DFT results

- GaCsH2 (Pnma): hybrid DFT (HSE06) calculated band gap 1.61 eV
- HgMgO2 (R-3m): DD-r2SCANH with spin-orbit coupling calculated band gap 3.72 eV
- SnS with 10^19.48 sodium dopant atoms per cubic centimetre, synthesized at 300 °C with the anion share set to 1: VASP (PBEsol) (remark: an upper limit) log10 of the compensating charge density in cm⁻³ 12
- TlPd2Sc (Fm-3m): r2SCAN+rVV10 E_f -0.68 eV per atom